Calculated properties

formula & space group & case & method & remark & ionization potential (IP) [eV] \\
\hline
Hf$_{3}$S$_{9}$TeZr$_{2}$ & - & sheet & optB88-vdW & doubtful & 5.35 \\
(001)-oriented CdHg$_{2}$O$_{6}$Se surface & P$\bar{1}$, no. 2 & d$_{slab}$ = 13.9 Å & DFT-r2SCAN & - & 7.62 \\
neptunium bromide (NpBr$_{3}$) & P6$_{3}$/m, no. 176 & (0001) surface, d$_{slab}$ = 8.7 Å & DFT-r2SCAN & - & 5.42 \\
P$_{2}$Si & - & sheet & r2SCAN+D3(BJ) & - & 5.98 \\
(100)-oriented Pb$_{2}$S$_{3}$Sn$_{2}$Te surface & P$\bar{1}$, no. 2 & d$_{slab}$ = 13.8 Å & DFT-PBEsol & doubtful: the cells may differ in a second way, such as a distortion that only some of them made, so their differences needn't come from the stated change & 4.97 \\
(110)-oriented Cd$_{2}$OTe surface & I$\bar{4}$2d, no. 122 & d$_{slab}$ = 4.1 Å & DFT-r2SCAN & - & 5.91 \\
cesium lithium iron chloride (Cs$_{2}$LiFeCl$_{6}$) & Fm$\bar{3}$m, no. 225 & (110) surface, d$_{slab}$ = 14.1 Å & MS-PBEl & not the ground state & 6.56 \\
GaAl3N2P2 & Cm & (010) surface, 6.9 Å film & DFT (LDA) & - & 5.35 \\
Hf2Sn3Se10 & C2/m & sheet, 2 layers & r2SCAN+D3(BJ) & - & 6.15 \\
strontium cobalt germanide (SrCo$_{4}$Ge$_{6}$) & I$\bar{4}$2m, no. 121 & (001) surface, d$_{slab}$ = 8.5 Å & DFT-PBEsol & - & 4.36 \\
(110)-oriented Pb$_{4}$SSe$_{4}$Sn surface & I4/m, no. 87 & d$_{slab}$ = 13.5 Å & DFT (LDA) & - & 4.73 \\
Ba2HgAsBi & Cmc21 & (100) surface, 9.5 Å film & DFT-PBEsol & - & 3.31 \\
RbCaCl3 & P4/mbm & (101) surface, 6.5 Å film & DFT-r2SCAN & - & 6.15 \\
(100)-oriented GaIn$_{2}$PSb$_{2}$ surface & I$\bar{4}$m2, no. 119 & d$_{slab}$ = 8.7 Å & DFT-r2SCAN & - & 4.77 \\
CsBH4 & F-43m & (001) surface, 10.8 Å film & DFT-PBEsol & - & 6.38 \\
Ge2SnF8 & C2/m & sheet, 1 layer & r2SCAN+rVV10 & - & 7.36 \\